Computed values

non-polar orthorhombic (Pbcn) Hf0.5Zr0.5O2 with Ti on 6.25% of the cation sites (clamped to the polar phase's (001) plane at -2% biaxial strain, in its own lowest orientation, one quasi-random Hf15Zr15Ti2O64 cell) was studied in r2SCAN+rVV10, where its cell volume divided by the number of cation sites equals 35.93 Å^3 and its half the trace of the in-plane stress tensor (tensile positive) equals -2.1 GPa.

Within r2SCAN+rVV10, polar orthorhombic (Pca21) HfO2 with Pr on 12.5% of the cation sites and compensating vacancies on 3.12% of the O sites (stress-free, one quasi-random Hf28Pr4O62 cell) (remark: the polar phase is strongly distorted) is found to have a cell volume divided by the number of cation sites of 34.31 Å^3 and an average polar distortion amplitude per anion, measured from the fluorite positions of 0.189 Å.

Within r2SCAN+rVV10, rock salt Al0.75Sc0.25N with Hf on 6.25% of the cation sites and compensating vacancies on 2.08% of the cation sites (stress-free, one quasi-random Al32Sc12Hf3N48 cell) is found to have a cell volume divided by the number of cation sites of 18.69 Å^3.

polar orthorhombic (Pca21) HfO2 with In on 6.25% of the cation sites and Nb on 6.25% of the cation sites (stress-free, one quasi-random Hf28In2Nb2O64 cell, lowest unconstrained path found for polarization reversal in 32 formula units) was studied in r2SCAN+rVV10, where its transition-state cell volume normalised by the number of cation sites equals 32.86 Å^3 and its calculated band gap Eg (at the transition state) equals 3.5 eV.

polar orthorhombic (Pca21) ZrO2 with Ti on 3.12% of the cation sites (stress-free, one quasi-random Zr31TiO64 cell) was studied in r2SCAN+rVV10, where its cell volume divided by the number of cation sites equals 33.75 Å^3 and its average polar distortion amplitude per anion, measured from the fluorite positions equals 0.285 Å.

Within r2SCAN+rVV10, layered hexagonal (held flat) Al0.75Sc0.25N with Y on 8.33% of the cation sites (clamped to the wurtzite phase's (0001) plane at 0% biaxial strain, one quasi-random Al32Sc12Y4N48 cell) is found to have a cell volume divided by the number of cation sites of 21.32 Å^3, a c/a of 1.391 and a half the trace of the in-plane stress tensor (tensile positive) of -24.3 GPa.

polar orthorhombic (Pca21) ZrO2 with Lu on 12.5% of the cation sites and Nb on 12.5% of the cation sites (stress-free, one quasi-random Zr24Lu4Nb4O64 cell) was studied in r2SCAN+rVV10, where its cell volume divided by the number of cation sites equals 33.90 Å^3 and its average polar distortion amplitude per anion, measured from the fluorite positions equals 0.288 Å.

Within r2SCAN+rVV10, gadolinium-doped Hf0.5Zr0.5O2 in the polar Pca2_1 phase, Gd on 6.25% of cation sites with compensating V_O on 1.56% of O sites (clamped to the polar phase's (111) plane at +1% biaxial strain, in its own lowest orientation, one quasi-random Hf15Zr15Gd2O63 cell) is found to have a cell volume divided by the number of cation sites of 34.33 Å^3 and a half the trace of the in-plane stress tensor (tensile positive) of 3.6 GPa.